Calculated properties

| Compound | Case | Theory | Remark | Lower bound on log10 of the TiN(100):Si3N4 uptake-rate ratio at 150 °C | Lower bound on log10 of the TiN(100):Si3N4 uptake-rate ratio at 250 °C | Upper bound on log10(r_TiN(100)/r_Si3N4) at 150 °C | Upper bound on log10(r_TiN(100)/r_Si3N4) at 250 °C |
|---|---|---|---|---|---|---|---|
| bare TiN(100) compared with a-Si3N4 terminated by 4.3 NH2 and 4.3 NH groups per nm² | initial uptake of (2,4-dimethylpentadienyl)(ethylcyclopentadienyl)ruthenium after the inhibitor 3-hexyne (100 Pa; a full layer wherever it stays), precursor gas at 10 Pa | transition-state theory on rev-vdW-DF2//r2SCAN+rVV10 (no better than guessing on published processes) | this method missed its lab check on sticking probabilities; first steps on ideal surfaces, not a film's selectivity; one patch of a glass that a learned potential made; the limits are for a further step that takes 1 s or no time; the slab has a lower form; this approach missed its lab check on selectivity; uptake on Si3N4 may be too low; uptake on TiN(100) is rough | 0.1 | 3.3 | 10.7 | 7.4 |